Calculated properties

Task: estimate the r2SCAN with spin–orbit coupling result for MoTe4Br (P-1, no. 2) (remark: The undoped crystal's own electrons and holes change the coefficient by 10 μV/K or more up to 10¹⁹ per cm³ at 900 K, and the second set's often at heavier doping and lower temperature too. Those values, of which some even have their sign reversed, hang on the gap, and on giving electrons and holes the same relaxation time. r2SCAN usually makes a gap too narrow. HSE06 gives these bands a gap of 1.29 eV).
Answer: S (undoped, 600 K) -402 μV K⁻¹ and S (undoped, 900 K) -294 μV K⁻¹

Task: estimate the r2SCAN with spin–orbit coupling result for YB4 (P4/mbm) (remark: The undoped crystal's own electrons and holes change the coefficient by 10 μV/K or more up to 10²¹ per cm³ at 300 K, up to 10²¹ at 600 K and up to 10²¹ at 900 K, and the second set's often at heavier doping and lower temperature too. Those values hang on the overlap, and on giving electrons and holes the same relaxation time. r2SCAN can close a real gap. HSE06 gives these bands no gap).
Answer: intrinsic Seebeck coefficient along the a axis at 300 K -3 μV K⁻¹, intrinsic Seebeck coefficient along the a axis at 600 K -9 μV K⁻¹, intrinsic Seebeck coefficient along the a axis at 900 K -13 μV K⁻¹, Seebeck tensor component Scc at 300 K without doping 7 μV K⁻¹, Seebeck tensor component Scc at 600 K without doping 12 μV K⁻¹ and Seebeck tensor component Scc at 900 K without doping 15 μV K⁻¹

Task: estimate the HSE06 with spin–orbit coupling result for Ag3SeO3F3 (R3).
Answer: S (undoped, 600 K) -686 μV K⁻¹ and S (undoped, 900 K) -477 μV K⁻¹

Task: estimate the r2SCAN with spin–orbit coupling result for K2PtBr4 (potassium bromoplatinite) (P4/mmm, no. 123) (remark: The undoped crystal's own electrons and holes change the coefficient by 10 μV/K or more up to 10¹⁸ per cm³ at 900 K, and the second set's often at heavier doping and lower temperature too. Those values hang on the gap, and on giving electrons and holes the same relaxation time. r2SCAN usually makes a gap too narrow. HSE06 gives these bands a gap of 2.53 eV).
Answer: S (undoped, 900 K) -732 μV K⁻¹

Task: estimate the r2SCAN with spin–orbit coupling result for Y3Pd2Si3 (Cmcm, no. 63) (remark: The undoped crystal's own electrons and holes change the coefficient by 10 μV/K or more up to 10²¹ per cm³ at 300 K, up to 10²¹ at 600 K and up to 10²¹ at 900 K, and the second set's often at heavier doping and lower temperature too. Those values hang on the overlap, and on giving electrons and holes the same relaxation time. HSE06 gives these bands no gap).
Answer: S (undoped, 300 K) 4 μV K⁻¹, S (undoped, 600 K) 9 μV K⁻¹ and S (undoped, 900 K) 14 μV K⁻¹

Task: estimate the HSE06 with spin–orbit coupling result for monoclinic palladium diselenide.
Answer: S (undoped, 600 K) -244 μV K⁻¹ and S (undoped, 900 K) -175 μV K⁻¹

Q: What does HSE06 with spin–orbit coupling give for SrMg3Si2 (C2/m)?
A: The Seebeck coeff. (intrinsic, 3rd most conductive direction, 300 K) is 32 μV K⁻¹, the Seebeck coeff. (intrinsic, 3rd most conductive direction, 600 K) is 53 μV K⁻¹ and the Seebeck coeff. (intrinsic, 3rd most conductive direction, 900 K) is 71 μV K⁻¹.

Task: estimate the HSE06 with spin–orbit coupling result for NbNiAs (Pnma, no. 62).
Answer: Seebeck tensor component Scc at 300 K without doping 25 μV K⁻¹, Seebeck tensor component Scc at 600 K without doping 30 μV K⁻¹ and Seebeck tensor component Scc at 900 K without doping 25 μV K⁻¹